Calculated properties

Crystal & Symmetry & Case & Method & Remark & Result & measured \\
\hline
L10 MnGa & P4/mmm, tetragonal & (110) surface plane, 7.7 Å thick film & DFT-PBE & - & surface energy 1.4 J/m² & - \\
KI & Pm-3m & (110) surface, 12.3 Å film & PBE+SOC & - & electron affinity 1.5 eV & KI (Fm-3m): electron affinity = 1.2 eV \\
SnSSe & C2/m & sheet, 1 layer & MACE-MPA-0+D3(BJ) (machine-learned potential) & - & cleavage energy 0.4 J/m² & - \\
Ge2SeTe & Cm & (010) surface, 10.1 Å film & DFT-HSE06 & - & theoretical smallest direct gap 1.419 eV & - \\
CrSiTe3 & R-3, rhombohedral & 2D sheet, 2-layer stack & rVV10 & - & cleavage energy 0.4 J/m² & - \\
Mo2WS3Te3 & - & 2D sheet & DFT-PBE & doubtful: the cell and its end members may not have kept one structure & energy of mixing from WSTe and MoSTe as such sheets -3.009 meV/atom & - \\
beta-Sn3N4 & P63/m, hexagonal & substitutional aluminum on the tin site, substitution level 1/12 & DFT-r2SCAN & doubtful & substitution energy -1.7 eV & - \\
CuAu-ordered Ga0.5Al0.5N & - & - & DFT-r2SCAN & - & theoretical widest gap near the Fermi level 3.488 eV; theoretical gap between filled and empty levels 3.488 eV & - \\
Fe2CoNi & P4/mmm, tetragonal & - & PET-OMat-S (machine-learned potential) & - & elastic constant C11 167.5 GPa; elastic constant C12 190.1 GPa; elastic constant C13 134.5 GPa; elastic constant C33 232.1 GPa; elastic constant C44 98.42 GPa & - \\
4H-Ag & - & (0001) surface plane, 16.3 Å thick film & DFT-PBEsol & - & density of states within about 0.2 eV of the Fermi level 0.290 states/eV per atom & - \\
YScIn2N4 & R3m, rhombohedral & substitutional oxygen on the nitrogen site (next to 3 In and 3 Sc), with 25% oxygen & DFT-PBEsol & doubtful & net spin moment of the cell 0.258 μB; largest spin moment on one atom 0.069 μB & - \\
Sn2Pb6Se5Te2S & Pm & - & DFT-PBE & doubtful: the gap is so narrow that the bands may be inverted & hole mass (harmonic mean over directions) 0.099 m_e & - \\
CoAl6 & C2/m, monoclinic & (001) surface plane, 12.7 Å thick film & DFT-PBEsol & - & work function 4.0 eV & - \\
delta′-Ti2N & I41/amd & - & DFT-PBE & - & density of states within about 0.4 eV of the Fermi level 0.474 states/eV per atom & - \\
ordered Sr0.5Ca0.5TiO3 & I-42m, tetragonal & substitutional bismuth on the calcium site, substitution level 1/4 & DFT-r2SCAN & - & substitution energy 5.9 eV & - \\
MAX-phase Cr2CGe & - & - & DFT-PBEsol & - & density of states within about 0.4 eV of the Fermi level 0.979 states/eV per atom & - \\